Computed values

DFT (PBEsol) predicts that a single Ru adatom at a square-microfaceted A step of Ru(0001) whose edge has Ta in every third site (remark: the added element's arrangement is assumed) has a nearest-neighbor Ru distance at the step foot of 2.46 Å, an atoms-in-molecules (Bader) charge at the step foot of -0.05 e and an absolute value of the Hirshfeld magnetic moment at the step's foot of 0.00 μ_B.

r2SCAN+rVV10 gives a single ruthenium adatom on one pseudomorphic layer of Ru on Ir(111) (remark: the added element's arrangement is assumed) a nearest-neighbor Ru distance at the saddle point of the minimum-barrier hop of 2.34 Å, an adatom z coordinate at the saddle point of the easiest hop, with the clean surface's topmost atom at z = 0 of 1.82 Å, a Bader charge at the transition state for the most favourable hop of 0.03 e and an absolute Hirshfeld spin moment of the adatom at the saddle point of the easiest hop of 1.75 μ_B.